With DFT (LDA), we obtain for a van der Waals stack of 3 WSe2 monolayers in AbA/BcB/AbA registry (stacking listed bottom to top, anions in uppercase, symmetric dual-gate doping, electronic temperature 300 K, fixed atomic positions) (remark: not checked against measurements) a carrier fraction in layer 1 (counted from the bottom) at 0.3×10¹³ cm⁻² hole doping of 0.20, a carrier fraction in layer 2 (counted from the bottom) at 0.3×10¹³ cm⁻² hole doping of 0.61, a carrier fraction in layer 3 (counted from the bottom) at 0.3×10¹³ cm⁻² hole doping of 0.20, a layer-resolved carrier fraction (layer 1 from the bottom, n_e = 0.3×10¹³ cm⁻²) of 0.30, a layer-resolved carrier fraction (layer 2 from the bottom, n_e = 0.3×10¹³ cm⁻²) of 0.40 and a layer-resolved carrier fraction (layer 3 from the bottom, n_e = 0.3×10¹³ cm⁻²) of 0.30.

With rev-vdW-DF2, we obtain for 3L-MoS2 with AbA/CaC/AbA stacking order (stacking listed bottom to top, anions in uppercase, symmetric dual-gate doping, electronic temperature 300 K, fixed atomic positions) (remark: not checked against measurements) a carrier fraction in layer 1 (counted from the bottom) at 0.3×10¹³ cm⁻² hole doping of 0.22, a carrier fraction in layer 2 (counted from the bottom) at 0.3×10¹³ cm⁻² hole doping of 0.55, a carrier fraction in layer 3 (counted from the bottom) at 0.3×10¹³ cm⁻² hole doping of 0.22, a layer-resolved carrier fraction (layer 1 from the bottom, n_e = 0.3×10¹³ cm⁻²) of 0.22, a layer-resolved carrier fraction (layer 2 from the bottom, n_e = 0.3×10¹³ cm⁻²) of 0.55 and a layer-resolved carrier fraction (layer 3 from the bottom, n_e = 0.3×10¹³ cm⁻²) of 0.22.

Calculations on a 3-layer stack of H-MoTe2 in AbA BcB AbA stacking (stacking listed bottom to top, anions in uppercase, symmetric dual-gate doping, electronic temperature 300 K, fixed atomic positions) with DFT (LDA) (remark: not checked against measurements) yield a carrier fraction in layer 1 (counted from the bottom) at 0.3×10¹³ cm⁻² hole doping of 0.22, a carrier fraction in layer 2 (counted from the bottom) at 0.3×10¹³ cm⁻² hole doping of 0.56, a carrier fraction in layer 3 (counted from the bottom) at 0.3×10¹³ cm⁻² hole doping of 0.22, a layer-resolved carrier fraction (layer 1 from the bottom, n_e = 0.3×10¹³ cm⁻²) of 0.31, a layer-resolved carrier fraction (layer 2 from the bottom, n_e = 0.3×10¹³ cm⁻²) of 0.39 and a layer-resolved carrier fraction (layer 3 from the bottom, n_e = 0.3×10¹³ cm⁻²) of 0.31.